DFT results

AlIr2Ca2 [Immm] by DFT-r2SCAN → states at the Fermi level 0.33 per eV per atom
Ca4P2Se [Fd-3m] by r2SCAN+rVV10 → electrons per atom (filled shells, P 3p) 5.0, band centre from the valence band top (filled shells, P 3p) -0.66 eV, electrons per atom (filled shells, Se 4p) 5.4, band centre from the valence band top (filled shells, Se 4p) -1.82 eV